DFT results

tetragonal Sr₂Mg₄Sn₃Bi (space group P4̄m2, #115), point defect v_Sr⁰, supercell size: 30 atoms by DFT (r2SCAN) → density of states within about 0.4 eV of the Fermi level 0.267 states/eV per atom
CoPdNi2 (space group P-6m2), Zn substituting for Pd, 1 in 9 by DFT (r2SCAN) → density of states within about 0.4 eV of the Fermi level 1.018 states/eV per atom, spin polarisation near the Fermi level -68.75 %, largest spin moment on one atom 2.090 μB
trigonal ordered Sn₀.₁₂₅Ge₀.₂₅Si₀.₆₂₅ (space group P3m1, #156) by BEEF-vdW → density of states within about 0.4 eV of the Fermi level 0.116 states/eV per atom
trigonal Y₃Pd₂Zn (space group P3̄m1, #164) by DFT (r2SCAN) → density of states within about 0.4 eV of the Fermi level 0.622 states/eV per atom
K2VFCl4 (space group P4/mmm), neutral V vacancy, 32-atom cell by r2SCAN+rVV10 (remark: doubtful: the average over energy may be far from the value at the Fermi level itself, and can even change the other way) → density of states within about 0.4 eV of the Fermi level 0.375 states/eV per atom, spin polarisation near the Fermi level 57.05 %
Sr3Mg2In9 (space group C2/m) by DFT (r2SCAN) → density of states within about 0.4 eV of the Fermi level 0.368 states/eV per atom
tetragonal Ca₂Pt₄AgGa₃ (space group P4̄m2, #115), point defect Al_Ga (5-fold site), 1 out of 12 by DFT (LDA) → density of states within about 0.4 eV of the Fermi level 0.367 states/eV per atom
tetragonal Be₁₂Nb (space group I4/mmm, #139), point defect v_Be⁰ (14-fold site), supercell size: 52 atoms by DFT (PBEsol) → density of states within about 0.4 eV of the Fermi level 0.224 states/eV per atom
cubic Mg₆GaO₈ (space group Fm3̄m, #225), point defect v_O⁰ (5-fold site), supercell size: 30 atoms by vdW-DF-C09 → density of states within about 0.4 eV of the Fermi level 0.000 states/eV per atom
tetragonal Ti₂WIn (space group P4/mmm, #123) by DFT (r2SCAN) → density of states within about 0.4 eV of the Fermi level 0.592 states/eV per atom
monoclinic Sc₂TiZnN (space group P2/m, #10), point defect Ga_Zn, 1 out of 6 by DFT (r2SCAN) → density of states within about 0.4 eV of the Fermi level 0.506 states/eV per atom
NbWS2Se2 (space group P3m1), I substituting for Se (site 3 of 4), 1 in 16 by TASK (remark: doubtful: the cells may differ in a second way, such as a distortion that only some of them made, so their differences needn't come from the stated change) → density of states within about 0.4 eV of the Fermi level 0.291 states/eV per atom
VCo2Ga3 (space group P4/mmm) by WC → density of states within about 0.4 eV of the Fermi level 0.668 states/eV per atom
trigonal ZnGeTe (space group P3m1, #156) by DFT (LDA) → density of states within about 0.4 eV of the Fermi level 0.380 states/eV per atom
Y3Rh4In7 (space group P-1), neutral Rh-on-In antisite (site 2 of 4), 28-atom cell by DFT (PBEsol) → density of states within about 0.4 eV of the Fermi level 0.581 states/eV per atom
hexagonal W₂Mo₅C₇ (space group P6̄m2, #187), point defect Ta_Mo (site 1 of 3), 20% Ta substitution by rev-vdW-DF2 → density of states within about 0.4 eV of the Fermi level 0.285 states/eV per atom
tetragonal MgSn₃ (space group I4/mmm, #139), point defect Bi_Sn (site 2 of 2), 1 out of 24 by DFT (PBEsol) → density of states within about 0.4 eV of the Fermi level 0.501 states/eV per atom
tetragonal Ir₄InSe₈ (space group I4̄m2, #119) by DFT (r2SCAN) → density of states within about 0.4 eV of the Fermi level 0.504 states/eV per atom
hexagonal AgF (space group P6₃/mmc, #194), point defect Hg_Ag, 1 out of 18 by DFT (PBEsol) → density of states within about 0.4 eV of the Fermi level 0.064 states/eV per atom
tetragonal NbCrN (space group P4/nmm, #129), point defect Pb_Nb, 1 out of 8 by SOGGA → density of states within about 0.4 eV of the Fermi level 0.485 states/eV per atom
trigonal Ir₃RhAl₆ (space group P3m1, #156), point defect v_Al⁰ (site 5 of 6), supercell size: 30 atoms by DFT (r2SCAN) → density of states within about 0.4 eV of the Fermi level 0.466 states/eV per atom
triclinic Ag₃As₂O₈ (space group P1̄, #2), point defect Liᵢ⁰, supercell size: 26 atoms by hybrid DFT (HSE06) → density of states within about 0.4 eV of the Fermi level 0.196 states/eV per atom
trigonal Zr₁₀Si₇ (space group P3̄1m, #162), point defect Ti_Zr (site 1 of 3), 1 out of 30 by DFT (PBEsol) → density of states within about 0.4 eV of the Fermi level 0.617 states/eV per atom
orthorhombic Pd₄Sn (space group Fdd2, #43), point defect Pd_Sn⁰, supercell size: 30 atoms by DFT (r2SCAN) → density of states within about 0.4 eV of the Fermi level 0.718 states/eV per atom